Simulation summary

formula & space group & system & functional & remark & computed band gap [eV] & experimental value \\
\hline
ordered Hg0.6Zn0.4Se0.2Te0.1S0.7 & Pm, No. 6 & - & B3LYP & doubtful & 0.31 & - \\
P2O2Se & I4/mmm, No. 139 & - & HSE & - & 0.00 & - \\
MnRu3Al2 & P4/mmm & - & N12 & not the ground state & 0.00 & - \\
ordered Rb0.5Na0.5PbBi & P3m1, No. 156 & - & r²SCAN & doubtful: the gap is so narrow that the bands may be crossed or inverted & 0.12 & - \\
WB4 & Immm, No. 71 & +2.25% shear strain between [100] and [010] & HISS+SOC & - & 0.00 & - \\
Cl & Pbca, No. 61 & - & HSE06+D3(BJ) & - & 3.16 & - \\
C10H34N4Na2O22P4 & P-1 & - & HSE06+D3 & doubtful: the cell isn't fully relaxed & 5.66 & - \\
cubic GeTe & - & at 8 GPa & GGA-PBEsol & - & 0.00 & GeTe (amorphous) at ambient pressure: optical gap 0.7 eV (amorphous) \\